Calculated properties

formula & system & theory & remark & Gibbs energy of reaction at 25 °C [kJ/mol] \\
\hline
conversion of HF and Si(OH)$_{2}$(GeH$_{3}$)$_{2}$ to SiF(OH)$_{2}$(GeH$_{3}$) and GeH$_{4}$ in an aqueous medium & 1 mol dm⁻³ in pure water, undissociated forms, no explicit solvent & PBE0-D3(BJ)/SMD//B3LYP-D4 & checked against only a few measurements; the continuum hydrates HF too weakly & -128.3 \\
the aqueous reaction CH3C(O)OOH + GeHF(GeH3)2 → CH3COOH + GeHF(GeH3)(OGeH3) & undissociated molecules at 1 mol/L in pure water, no explicit solvent & DLPNO-CCSD(T)/CBS//B3LYP-D4 plus ωB97M-V/SMD solvation & checked against only a few measurements & -374.5 \\